ordered Sc0.6In0.4N (R-3m) / PET-OMAD-S (machine-learned potential) / ΔHf: -1.17 eV per atom
LuSc2S4 (C2/m) / r2SCAN+SOC / ΔHf: -2.28 eV per atom
VMn2 (I4/mmm) / PET-OMat-S (machine-learned potential) / ΔHf: -0.13 eV per atom
Ti3VSi2 (Cmmm) / SCAN (remark: doubtful: it includes the strain energy of another functional's geometry) / ΔHf: -0.54 eV per atom
Pb7Ge4Si (P3m1) / HSE06 / ΔHf: 0.35 eV per atom
Ag2TiCl6 (R-3) / r²SCAN / ΔHf: -1.30 eV per atom
K2TlGaSe6 (Cm) / PBEsol / ΔHf: -0.47 eV per atom
Al4LaY (F-43m) / mBEEF / ΔHf: -0.54 eV per atom
YPdIn (P-62m) / PBEsol / ΔHf: -0.86 eV per atom
Zr2Ta2CoIrSi4 (C222) / LDA (remark: doubtful: it includes the strain energy of another functional's geometry) / ΔHf: -0.51 eV per atom
Hf2GaN (R-3m) / PBEsol / ΔHf: -1.18 eV per atom
LiIr (P-6m2) / AM05 / ΔHf: -0.14 eV per atom